Calculated properties

ordered Ga0.25Al0.75P0.75As0.25 (R3m), on the lattice of GaAl3P3Sb by DFT (r2SCAN) -> calculated band gap E_g 1.74 eV
ordered Cu2HgSi0.5Ge0.5S2Se2 (P1), at 8 GPa by BLYP -> calculated band gap E_g 0.43 eV
BaSrTa2O6 (P4/mmm) by hybrid DFT (HSE06) -> calculated band gap E_g 0.00 eV
SiS2 (C2/m) by DFT (r2SCAN) (remark: doubtful: it relaxed to a cell whose proportions differ from the given one's by over 8%) -> calculated band gap E_g 1.52 eV
Ba1 Lu1 O8 P2 (P-3m1) by PBEsol+SOC -> calculated band gap E_g 0.00 eV
2H-CuAlO2 (P6_3/mmc) by TASK -> calculated band gap E_g 2.67 eV
Sn2NbPbO6 (P4mm), on the lattice of Sn2TiPbO6 by hybrid DFT (HSE06) -> calculated band gap E_g 0.00 eV
indium tin fluoride (In2SnF4) (I4/mmm), on the lattice of In2PbF4 by rev-vdW-DF2 -> calculated band gap E_g 1.37 eV
B1 Mn1 Pb1 (P2_1/m), spins up-up-down-down by HSE12s -> calculated band gap E_g 0.00 eV
C3H5F5NNb (Pna2_1) by HSE06+D3(BJ) -> calculated band gap E_g 6.36 eV
C18H8B2N4O4 (P-1), at 3 GPa by HSEsol -> calculated band gap E_g 0.87 eV
intermetallic BaAu (Pnma) by N12-SX -> calculated band gap E_g 0.00 eV
lead tin titanium oxide (Pb3SnTi2O9) (P4/mmm), at 1.5 GPa by optB88-vdW -> calculated band gap E_g 1.69 eV
Ta2Au2C (R-3m) by hybrid DFT (HSE06) -> calculated band gap E_g 0.00 eV
hafnium tantalum titanium oxide (Hf2TaTiO8) (C222) by hybrid DFT (HSE06) -> calculated band gap E_g 2.11 eV
MnP-type ZrTe, at 3 GPa by HSE12s -> calculated band gap E_g 0.00 eV
strontium magnesium telluride (SrMg2Te3) (P-3m1) by hybrid DFT (HSE06) -> calculated band gap E_g 1.76 eV
Cd1 Mg3 Pb1 Se1 Te4 (Cm), on the lattice of Mg3CdHgSeTe4 by DD-RSH-CAM -> calculated band gap E_g 2.34 eV
intermetallic PtPdLiGa (P4mm) by DFT (r2SCAN) -> calculated band gap E_g 0.00 eV
hafnium niobium oxide (HfNb3O8) (R-3m), +1% biaxial strain in the (0001) plane by DFT (PBEsol) -> calculated band gap E_g 0.00 eV
HfZr2PtAu2Al3 (Amm2), -4.5% biaxial strain in the (001) plane by DFT (PBEsol) -> calculated band gap E_g 0.00 eV
As1 Ba2 Bi1 Zn1 (P2_1/m), -3% biaxial strain in the (010) plane by mBEEF -> calculated band gap E_g 0.45 eV
lanthanum platinum phosphide (LaPt2P) (Cmmm), on the lattice of LaRh2P by DFT (PBEsol) -> calculated band gap E_g 0.00 eV
calcium magnesium gold nitride (Ca2MgAuN) (P4/mmm) by optB86b-vdW -> calculated band gap E_g 0.00 eV
tin platinum oxide (SnPtO4) (Cmmm) by HSEsol -> calculated band gap E_g 1.56 eV
MgHg2Zn3Te6 (Pmm2), at 2 GPa by evGW0@r2SCAN -> calculated band gap E_g 1.70 eV
intermetallic LaCuAl (P-6m2) by rSCAN -> calculated band gap E_g 0.00 eV
intermetallic VSn (P6/mmm), +2% biaxial strain in the (10-10) plane, other dimensions held by vdW-DF -> calculated band gap E_g 0.00 eV
Al1 As1 In2 P2 (P3m1) by r2SCANh -> calculated band gap E_g 1.57 eV
strontium cobalt phosphide (SrCo4P3) (P4/mmm), on the lattice of SrRh4P3 by hybrid DFT (HSE06) -> calculated band gap E_g 0.00 eV
Ta2AlC MAX phase (P63/mmc) by HSE12s+SOC -> calculated band gap E_g 0.00 eV; vs observed: band gap = 0 eV (211 MAX phase, a metal, no gap)
intermetallic Au4In (Imma), on the lattice of Pt4In by r2SCAN+rVV10 -> calculated band gap E_g 0.00 eV